Calculated properties

Crystal	Symmetry	Case	Method	Remark	Result
trigonal ZrSn2S2Se4	P3m1	Bi substituting for Sn (Bi_Sn) (next to 3 S and 3 Se), 1 in 8	LDA	doubtful	total spin magnetic moment of the cell 0.322 μB; largest local spin magnetic moment μ_spin 0.031 μB
monoclinic Ti3SiO8	P2/m	neutral Ti monovacancy (V_Ti) (site 1 of 2), 48-atom cell	optPBE-vdW	doubtful: the moment doesn't fit the electron count, so bands are partly filled on this k-mesh	total spin magnetic moment of the cell 2.668 μB; largest local spin magnetic moment μ_spin 0.549 μB
Rb3KZn2Ge2	Pm	neutral H interstitial, 32-atom cell	PBEsol	doubtful	total spin magnetic moment of the cell 0.249 μB; largest local spin magnetic moment μ_spin 0.009 μB
trigonal Li2BaMnV2O8	P-3	neutral vanadium-on-Li antisite defect, 42-atom cell	r²SCAN	-	total spin magnetic moment of the cell 19 μB; largest local spin magnetic moment μ_spin 4.250 μB
rhombohedral strontium lanthanum zirconium oxide (SrLa2ZrO6)	R3	Ta substituting for Zr (Ta_Zr), 1 in 4	MS1	-	total spin magnetic moment of the cell 0.999 μB; largest local spin magnetic moment μ_spin 0.489 μB
Rb4CuSi2O7	P-1	N substituting for O (site 3 of 4), 1 in 14	r²SCAN	-	total spin magnetic moment of the cell 3 μB; largest local spin magnetic moment μ_spin 0.624 μB
Na2YbCdSb2	Pmc21	Ag substituting for Cd, 1 in 4	N12	doubtful; 4f moments left out	total spin magnetic moment of the cell 0.000 μB; largest local spin magnetic moment μ_spin 0.000 μB
trigonal Cd6S5Se	P31m	neutral Cd monovacancy (V_Cd) (site 2 of 3), 36-atom cell	DD-RSH-CAM	doubtful	total spin magnetic moment of the cell 2 μB
famatinite-type InGa3P4	I-42m	neutral In vacancy, 32-atom cell	PBEsol	doubtful	total spin magnetic moment of the cell 0.162 μB; largest local spin magnetic moment μ_spin 0.014 μB
hexagonal rubidium lithium chromium oxide (RbLiCrO4)	P63	Pt substituting for Li (Pt_Li), 1 in 6	r²SCAN	-	total spin magnetic moment of the cell 1 μB; largest local spin magnetic moment μ_spin 0.815 μB
monoclinic NaLi2H3N2	Pm	C substituting for N (C_N) (4-fold site), 1 in 8	optB88-vdW	-	total spin magnetic moment of the cell 1 μB; largest local spin magnetic moment μ_spin 0.587 μB
CaSn2S5	Pmmn	neutral Ca vacancy, 32-atom cell	rVV10	-	total spin magnetic moment of the cell 2 μB; largest local spin magnetic moment μ_spin 0.339 μB
tetragonal K2Ca2SbBi	P4mm	Ge substituting for Bi (Ge_Bi), 1 in 4	r²SCAN	-	total spin magnetic moment of the cell 1 μB; largest local spin magnetic moment μ_spin 0.392 μB
orthorhombic CuSnAsS4	Imma	neutral Cu-on-Sn antisite defect (Cu_Sn), 28-atom cell	LDA	doubtful	total spin magnetic moment of the cell 0.274 μB; largest local spin magnetic moment μ_spin 0.050 μB
monoclinic MgCu2P2O8	C2	neutral O monovacancy (V_O) (site 2 of 4), 52-atom cell	PBEsol	doubtful: two programs disagree under PBEsol	total spin magnetic moment of the cell 6 μB
gamma2-Mn5Al8	-	Mg substituting for Mn (Mg_Mn) (next to 6 Al and 6 Mn), 1 in 10	r2SCAN+rVV10	doubtful	total spin magnetic moment of the cell 26.15 μB
orthorhombic B3N2P	C222	neutral N monovacancy (V_N) (site 1 of 3), 72-atom cell	LDA	-	total spin magnetic moment of the cell 0.962 μB; largest local spin magnetic moment μ_spin 0.213 μB
trigonal calcium manganese bromide (Ca2MnBr6)	P-31m	neutral interstitial Ca (Ca_i), 27-atom cell	r²SCAN	-	total spin magnetic moment of the cell 13 μB; largest local spin magnetic moment μ_spin 4.602 μB
hexagonal manganese cobalt germanide (MnCoGe)	P63/mmc	Mg substituting for Co (Mg_Co), 1 in 12	r²SCAN	doubtful	total spin magnetic moment of the cell 51.4 μB
MgSiO3 post-perovskite	-	Ta substituting for Mg (Ta_Mg), 1 in 12	PBEsol	-	total spin magnetic moment of the cell 0.995 μB; largest local spin magnetic moment μ_spin 0.472 μB
zircon (ZrSiO4)	-	Be substituting for Si (Be_Si), 12.5% Be	r²SCAN	-	total spin magnetic moment of the cell 2 μB; largest local spin magnetic moment μ_spin 0.339 μB
trigonal Y2H2ClI3	P3m1	neutral H monovacancy (V_H) (site 1 of 2), 32-atom cell	LDA	-	total spin magnetic moment of the cell 0.997 μB; largest local spin magnetic moment μ_spin 0.115 μB
monoclinic SiSe2	P21/c	Re substituting for Si (Re_Si) (site 2 of 2), 1 in 8	r2SCAN+rVV10	-	total spin magnetic moment of the cell 1 μB; largest local spin magnetic moment μ_spin 0.709 μB
trigonal GaAl3PAs3	P3m1	neutral Ga monovacancy (V_Ga), 32-atom cell	LDA	doubtful	total spin magnetic moment of the cell 1.065 μB
orthorhombic calcium indium oxide (CaIn2O4)	Cmcm	P substituting for O (P_O) (next to 2 Ca and 3 In), 1 in 16	PBEsol	-	total spin magnetic moment of the cell 1 μB; largest local spin magnetic moment μ_spin 0.364 μB
monoclinic lead cadmium sulfide (PbCd3S4)	Pm	As substituting for S (As_S) (next to 3 Cd), 1 in 16	AM05	-	total spin magnetic moment of the cell 0.999 μB; largest local spin magnetic moment μ_spin 0.176 μB
delafossite CuInO2	-	Mn substituting for In (Mn_In), 1 in 7	optB88-vdW	-	total spin magnetic moment of the cell 3.926 μB; largest local spin magnetic moment μ_spin 3.627 μB
rhombohedral sodium lanthanum titanium oxide (NaLaTi2O6)	R3	neutral Ti monovacancy (V_Ti) (site 1 of 2), 40-atom cell	MGGAC	-	total spin magnetic moment of the cell 4 μB; largest local spin magnetic moment μ_spin 0.734 μB
monoclinic Cd7ZnSe5Te3	Pm	As substituting for Se (As_Se) (site 2 of 5), 1 in 10	r²SCAN	doubtful	total spin magnetic moment of the cell 0.336 μB; largest local spin magnetic moment μ_spin 0.121 μB
21R-SiC	R3m	Na substituting for Si (Na_Si) (site 6 of 7), 14.3% Na	mTASK	doubtful: the cells may differ in a second way, such as a distortion that only some of them made, so their differences needn't come from the stated change	total spin magnetic moment of the cell 0.991 μB; largest local spin magnetic moment μ_spin 0.281 μB
Pb4F7I	Cmcm	neutral Pb vacancy (4-fold site), 24-atom cell	SCAN+rVV10	doubtful: the moment doesn't fit the electron count, so bands are partly filled on this k-mesh	total spin magnetic moment of the cell 1.212 μB; largest local spin magnetic moment μ_spin 0.362 μB
trigonal NaLiSiH6	P312	neutral Na-on-Si antisite defect (Na_Si), 72-atom cell	MS2	doubtful: the moment doesn't fit the electron count, so bands are partly filled on this k-mesh	total spin magnetic moment of the cell 0.523 μB; largest local spin magnetic moment μ_spin 0.026 μB